DFT results

## Cd2GeSiP4 (I-4, No. 82)
r2SCAN results
largest Pockels coefficient: 4.39 pm/V
largest n3r: 143 pm/V
largest n3r over the permittivity along the field: 11.3 pm/V

## ZnTe (F-43m)
r²SCAN and r²SCAN+rVV10 results
largest Pockels coefficient: 4.15 pm/V
largest n3r: 90.9 pm/V
largest n3r over the permittivity along the field: 8.82 pm/V
refractive index: 2.798
measured: refractive index = 2.99 (cubic, at 633 nm)

## BaGa12O19 (P63mc, No. 186)
r2SCAN results
largest Pockels coefficient: 1.79 pm/V
largest n3r: 13.7 pm/V
largest n3r over the permittivity along the field: 0.89 pm/V

## CuCdAlS3 (Cm, No. 8)
r2SCAN results
largest Pockels coefficient: 2.81 pm/V
largest n3r: 42.6 pm/V
largest n3r over the permittivity along the field: 4.79 pm/V

## NaGe3P3 (Pmc21, No. 26)
r2SCAN results
largest Pockels coefficient: 1.98 pm/V
largest n3r: 49.3 pm/V
largest n3r over the permittivity along the field: 4.50 pm/V

## CHKN2 (P212121, No. 19)
r²SCAN and r²SCAN+rVV10 results
largest Pockels coefficient: 0.34 pm/V
largest n3r: 1.39 pm/V
largest n3r over the permittivity along the field: 0.25 pm/V

## Zn2SiO4 (I-42m)
r2SCAN results
largest Pockels coefficient: 0.28 pm/V
largest n3r: 1.46 pm/V
largest n3r over the permittivity along the field: 0.23 pm/V

## HfZrSeS5 (Pm, No. 6)
r²SCAN and r²SCAN+rVV10 results
largest Pockels coefficient: 7.16 pm/V
largest n3r: 172 pm/V
largest n3r over the permittivity along the field: 16.7 pm/V

## MgAlON (Pca21, No. 29)
r2SCAN results
largest Pockels coefficient: 2.64 pm/V
largest n3r: 18.2 pm/V
largest n3r over the permittivity along the field: 2.31 pm/V

## stibiocolumbite (NbSbO4)
r2SCAN results
largest Pockels coefficient: 15.7 pm/V
largest n3r: 212 pm/V
largest n3r over the permittivity along the field: 2.53 pm/V

## β-PbO (Pbcm)
r²SCAN+rVV10 results
largest Pockels coefficient: 0.00 pm/V
largest n3r: 0.00 pm/V
largest n3r over the permittivity along the field: 0.00 pm/V

## YNbRh2Sb2 (Pmn21, No. 31)
r2SCAN results
largest Pockels coefficient: 0.86 pm/V
largest n3r: 59.5 pm/V
largest n3r over the permittivity along the field: 2.58 pm/V

## t-Na3SbS4
r2SCAN results
largest Pockels coefficient: 4.55 pm/V
largest n3r: 40.6 pm/V
largest n3r over the permittivity along the field: 3.62 pm/V

## Ba2ScO3F (I4mm, No. 107)
r2SCAN results
largest Pockels coefficient: 3.48 pm/V
largest n3r: 23.5 pm/V
largest n3r over the permittivity along the field: 1.90 pm/V

## CaCO3 (P321, No. 150)
r2SCAN results
largest Pockels coefficient: 1.47 pm/V
largest n3r: 6.40 pm/V
largest n3r over the permittivity along the field: 0.72 pm/V

## Be2GeSiAs4 (I-4, No. 82)
r2SCAN results
largest Pockels coefficient: 1.43 pm/V
largest n3r: 48.1 pm/V
largest n3r over the permittivity along the field: 4.19 pm/V

## MgSiP2 (Pna21, No. 33)
r2SCAN results
largest Pockels coefficient: 1.50 pm/V
largest n3r: 32.6 pm/V
largest n3r over the permittivity along the field: 3.16 pm/V

## RbBrO3 (R3m, No. 160)
r2SCAN results
largest Pockels coefficient: 2.65 pm/V
largest n3r: 10.1 pm/V
largest n3r over the permittivity along the field: 1.86 pm/V

## AgZnAsO4 (I-4, No. 82)
r2SCAN results
largest Pockels coefficient: 1.83 pm/V
largest n3r: 12.1 pm/V
largest n3r over the permittivity along the field: 1.36 pm/V

## demartinite (K2SiF6)
r2SCAN results
largest Pockels coefficient: 0.32 pm/V
largest n3r: 0.85 pm/V
largest n3r over the permittivity along the field: 0.15 pm/V

## HgZn2Te3 (Cc, No. 9)
r²SCAN and r²SCAN+rVV10 results
largest Pockels coefficient: 9.30 pm/V
largest n3r: 264 pm/V
largest n3r over the permittivity along the field: 19.4 pm/V

## Y2Ag2SeS3 (Cm, No. 8)
r2SCAN results
largest Pockels coefficient: 2.24 pm/V
largest n3r: 40.8 pm/V
largest n3r over the permittivity along the field: 2.45 pm/V

## BiB2O4F (P32, No. 145)
r2SCAN results
largest Pockels coefficient: 3.63 pm/V
largest n3r: 25.0 pm/V
largest n3r over the permittivity along the field: 1.79 pm/V

## Na3Ca3AlP4 (P63mc, No. 186)
r2SCAN results
largest Pockels coefficient: 2.41 pm/V
largest n3r: 41.4 pm/V
largest n3r over the permittivity along the field: 2.82 pm/V